Compound & Symmetry & Case & Theory & Remark & Total magnetic moment per atom [Bohr magnetons per atom] & experiment \\
\hline
LaCeH6 & R-3m & +3% biaxial strain in the (11-20) plane & PBE & - & 0.13 & - \\
L11 NiCu & R-3m & at 1.5 GPa & r²SCAN+rVV10 & doubtful & 0.12 & - \\
orthorhombic Na2PrTe2F & Cmmm & - & HSE03 & - & 0.33 & - \\
Heusler Ru2FeSi & - & at the lattice parameters of Ru2GeSi & PBE & - & 0.98 & - \\
hexagonal RhCo2 & P-6m2 & under uniaxial strain of +1% in the [0001] direction & PBE & - & 1.38 & - \\
cubic HfCoSi & F-43m & - & PBEsol & - & 0.11 & - \\
hexagonal TbSnAs & P-6m2 & - & LDA & - & 2.16 & - \\
tetragonal LaMnZn2 & P4/mmm & under uniaxial strain of -1% in the [100] direction & PBE & - & 0.80 & - \\
BaSrMn2O6 & P-6m2 & spins ferromagnetic & r2SCAN & - & 0.60 & - \\
tetragonal VN & I4/mmm & at the lattice parameters of CrN & HSEsol & - & 0.00 & - \\
Fe5Co2PdNi2 & P4/mmm & at 6 GPa & PBE & - & 1.88 & - \\
tetragonal BiFeO3 & - & pressurized to 3 GPa & rev-vdW-DF2 & - & 0.00 & BiFeO3 (perovskite): saturation moment per atom = 0.01 μB (in a saturating field, 5 K, weak ferromagnetism of canted antiferromagnet, epitaxial film, SQUID magnetometry) \\
antiperovskite Co3SnC & Pm-3m & (001) plane strained biaxially by +2.4% & LDA & - & 0.20 & - \\
cubic perovskite PbVO3 & - & - & SCAN & doubtful & 0.20 & - \\
tetragonal Pb2TiTaO6 & P4/mmm & under uniaxial strain of +0.8% in the [110] direction & LDA & doubtful & 0.00 & - \\
RuNi2Ge & Fm-3m & on the lattice of RuNi2Sn & PBEsol & - & 0.20 & - \\